At the r2SCAN+rVV10 level, the reaction Ru(tmm)(CO)3 → C7H5O3Ru* + H* (by C-H scission; Ru(tmm)(CO)3 = tricarbonyl(trimethylenemethane)ruthenium) at a full inhibitor layer of (dimethylamino)dimethyl(octyl)silane (bound by SiMe2(nOct)(NMe2) → SiC12H28N* + ½ H2; 1.9 per nm²), less one molecule per cell, on clean Ru(0001) surface (1.57 nm² cell) (remark: the reference layer relaxed to a lower form) shows a partial charge of the reacting C atom at the transition state from Bader analysis of -0.37 e and a partial charge of the reacting H atom at the transition state from Bader analysis of -0.04 e.